Q: What does DFT-r2SCAN give for Y₂ScInN₄ (Cmmm) (-2.4% (001) biaxial strain)?
A: The energy difference ΔE with respect to the unstrained lattice is 19.71 meV/atom and the avg. in-plane stress (+ = tension) is -10.13 GPa.

Task: estimate the SevenNet-l3i5 (machine-learned potential) result for Sc₂AlN₃ (Immm) (+1.2% [010] uniaxial strain).
Answer: energy difference ΔE with respect to the unstrained lattice 1.179 meV/atom and σ_uniaxial (tensile > 0) 2.924 GPa

Q: What does WC give for YTlSSe (P-6m2) (-1.2% uniaxial strain along [0001])?
A: The energy difference ΔE with respect to the unstrained lattice is 0.836 meV/atom and the σ_uniaxial (tensile > 0) is -0.819 GPa.

Q: What does PET-MAD-S 1.6+D3(BJ) (machine-learned potential) give for Hf₂SnSe₆ (P3̄m1) (+0.5% (0001) biaxial strain)?
A: The energy difference ΔE with respect to the unstrained lattice is 0.531 meV/atom and the avg. in-plane stress (+ = tension) is 0.657 GPa.

Task: estimate the r2SCAN-L result for CdSnO₃ (cadmium metastannate) (P2₁/m) (-2.25% [010] uniaxial strain).
Answer: energy difference ΔE with respect to the unstrained lattice 4.350 meV/atom and σ_uniaxial (tensile > 0) -3.981 GPa

Q: What does r2SCAN+D3(BJ) give for Se₂S (C2) (+2.4% (010) biaxial strain)?
A: The energy difference ΔE with respect to the unstrained lattice is 5.450 meV/atom and the avg. in-plane stress (+ = tension) is 1.401 GPa.

Q: What does PET-OMat-S (machine-learned potential) give for Ga₃Al₂N₄P (Cm) (-1% (010) biaxial strain)?
A: The energy difference ΔE with respect to the unstrained lattice is 2.239 meV/atom and the avg. in-plane stress (+ = tension) is -2.959 GPa.

Q: What does DFT-PBEsol give for LuIr (P6₃/mmc) (-2.4% [0001] uniaxial strain) (remark: doubtful)?
A: The energy difference ΔE with respect to the unstrained lattice is 4.379 meV/atom.

Task: estimate the DFT-PBEsol result for BiCuSeO (P4/nmm) (-1.5% (001) biaxial strain).
Answer: energy difference ΔE with respect to the unstrained lattice 3.541 meV/atom and avg. in-plane stress (+ = tension) -2.295 GPa

Task: estimate the DFT-PBEsol result for InGa3PAs3 (R3m) (+1% uniaxial strain along [1-100]).
Answer: energy difference ΔE with respect to the unstrained lattice 0.712 meV/atom and σ_uniaxial (tensile > 0) 0.990 GPa

Q: What does DFT-r2SCAN give for Y2C3N6 (C2/m) (-1.5% biaxial strain in the (001) plane)?
A: The energy difference ΔE with respect to the unstrained lattice is 3.200 meV/atom and the avg. in-plane stress (+ = tension) is -2.747 GPa.

Task: estimate the DFT-PBEsol result for SrO2 (Immm) (-1% uniaxial strain along [100]).
Answer: energy difference ΔE with respect to the unstrained lattice 0.415 meV/atom and σ_uniaxial (tensile > 0) -0.814 GPa

Q: What does DFT-HSE06 give for Ga₄B₂As₃Sb₃ (P3m1) ((0001) plane strained biaxially by +1.5%, remaining dimensions unchanged)?
A: The energy difference ΔE with respect to the unstrained lattice is 4.865 meV/atom and the avg. in-plane stress (+ = tension) is 2.217 GPa.

Q: What does rVV10 give for Cu₂Bi₂O₂SSe (P4mm) (+1.2% [001] uniaxial strain)?
A: The energy difference ΔE with respect to the unstrained lattice is 0.480 meV/atom and the σ_uniaxial (tensile > 0) is 0.727 GPa.

Q: What does DFT (LDA) give for KAlSeTe (I2₁2₁2₁) (+3.6% [010] uniaxial strain)?
A: The energy difference ΔE with respect to the unstrained lattice is 5.133 meV/atom and the σ_uniaxial (tensile > 0) is 1.502 GPa.

Task: estimate the r2SCAN+D3(BJ) result for BeO (P42/mnm) (+3% uniaxial strain along [100]).
Answer: energy difference ΔE with respect to the unstrained lattice 5.628 meV/atom and σ_uniaxial (tensile > 0) 8.671 GPa